With a learned potential, at 300 K with vibrations, on a structure that the potential relaxed and DFT didn't, we obtain for Nd4Cu3Sb4As4 (P-42m) a volume at 300 K with vibrations by a learned potential of 22.58 Å³ per atom.
Calculations on orthorhombic Pd₂In₃Sn (No. 51) with a learned potential, at 300 K with vibrations, on a structure that the potential relaxed and DFT didn't yield a volume at 300 K with vibrations by a learned potential of 21.52 Å³ per atom.
With a learned potential, at 300 K with vibrations, on a structure that the potential relaxed and DFT didn't, we obtain for hexagonal Cs₂Mo₃As₃ (No. 187) a volume at 300 K with vibrations by a learned potential of 27.82 Å³ per atom.
With a learned potential, at 300 K with vibrations, on a structure that the potential relaxed and DFT didn't, we obtain for rhombohedral LiFe₃PdP₁₂ (No. 148) a volume at 300 K with vibrations by a learned potential of 14.18 Å³ per atom.